Calculated properties

Q: What does RPBE give for Al_Mo-V_Mo pair in cubic Mo3Al [No. 223] (remark: the same calculation in r2SCAN missed its lab check on diffusion in compounds)?
A: The migration energy is 3.09 eV, the E_a of diffusion including the defect formation energy, stoichiometric compound at 300 °C is 6.64 eV and the activation energy for migration, measured from the lowest-lying metastable configuration on the path is 2.66 eV.

Q: What does transition-state theory on rev-vdW-DF2//r2SCAN+rVV10 give for (cyclopentadienyl)tris(dimethylamido)hafnium adsorbed on a full inhibitor layer of trimethoxy(propyl)silane (bound by Si(nPr)(OMe)3 → SiC6H15O3* + ½ H2; 1.9 per nm²) on bare (0001) face of ruthenium (1.57 nm² cell, gas at 10 Pa) (remark: not checked against measurements; with estimated vibrations)?
A: The base-10 logarithm of the equilibrium fractional coverage of the intact adsorbate at 250 °C, without reactions is -9.8.